First-principles data

| crystal | space group | case | method | remark | substitution energy [eV] |
|---|---|---|---|---|---|
| AlB2-type zirconium diboride | No. 191 | Ga atom occupying a Zr lattice site, site fraction 1/8 | HSE06 | - | 5.52 |
| As$_{2}$In$_{6}$PSb$_{3}$ | No. 156 | S atom occupying a P lattice site, site fraction 1/4 | MS0 | doubtful: it includes the strain energy of another functional's geometry | -0.21 |